Q: What does HSE06 hybrid DFT give for AgNaS in Cmme, No. 67?
A: The electron band mass is 0.37 m_0.

Task: estimate the HISS result for Cl2CuLi4N in Immm, No. 71.
Answer: electron band mass 0.51 m_0

Q: What does mBJ give for ordered Ga0.2Al0.8Sb in I-4m2, No. 119?
A: The electron band mass is 0.19 m_0.

Task: estimate the TASK result for Hf2TiS5Se in Cm (remark: doubtful).
Answer: electron band mass 0.75 m_0

Q: What does GGA-PBEsol give for MgS4Sr in I222, No. 23?
A: The electron band mass is 0.46 m_0.

Task: estimate the DFT-LDA result for Br4KNaTl2 in Cmmm, No. 65 (remark: doubtful).
Answer: electron band mass 0.28 m_0

Task: estimate the rVV10 result for K2Li4BiAs in Pmm2 (remark: doubtful: the gap is so narrow that the bands may be inverted).
Answer: electron band mass 0.12 m_0

Q: What does r2SCAN meta-GGA give for AgBr2Cl4Na2Tl in P1, No. 1?
A: The electron band mass is 0.55 m_0.

Q: What does r²SCAN+rVV10 give for O7Sn2Sr3 in Cmmm, No. 65?
A: The electron band mass is 0.30 m_0.

Task: estimate the GGA-PBEsol result for AgAuICl in Cm.
Answer: electron band mass 0.40 m_0

Q: What does GGA-PBEsol give for ordered Hg0.25Mg0.75Se in P-43m, No. 215?
A: The electron band mass is 0.13 m_0.

Q: What does HSE06 hybrid DFT give for AgAl4LaS8 in R3m, No. 160?
A: The electron band mass is 0.35 m_0.

Q: What does rev-vdW-DF2 give for BaCdSb2Sr in Cmc21, No. 36?
A: The electron band mass is 0.26 m_0.

Task: estimate the HSE12s result for Ag2GeHgS3Se in Cm, No. 8.
Answer: electron band mass 0.14 m_0

Q: What does r2SCAN meta-GGA give for Pb2S2Se3Zn3 in R3m, No. 160?
A: The electron band mass is 0.67 m_0.

Task: estimate the r2SCAN meta-GGA result for CsNaSb2Zn2 in P-3m1, No. 164.
Answer: electron band mass 0.08 m_0

Q: What does HSEsol give for Al4CuInO8 in R3m, No. 160?
A: The electron band mass is 0.37 m_0.

Q: What does HSE06 hybrid DFT give for Sr2TlTaO6 in Fm-3m?
A: The electron band mass is 0.37 m_0.

Q: What does MS1 give for Pb3S2Se in Immm (remark: doubtful)?
A: The electron band mass is 0.16 m_0.

Task: estimate the GGA-PBEsol result for Ag2I4Sr in C2/m, No. 12.
Answer: electron band mass 0.27 m_0

Q: What does WC give for BeTe2Zn in Pmn21, No. 31?
A: The electron band mass is 0.22 m_0.

Task: estimate the r²SCAN+D3(BJ) result for AgAsCO in P21/m.
Answer: electron band mass 0.60 m_0

Q: What does r²SCAN-L give for CdPb6Te7 in I4/mmm, No. 139?
A: The electron band mass is 0.22 m_0.

Q: What does DFT-LDA give for ordered Hg0.5Zn0.5S in P3m1, No. 156?
A: The electron band mass is 0.07 m_0.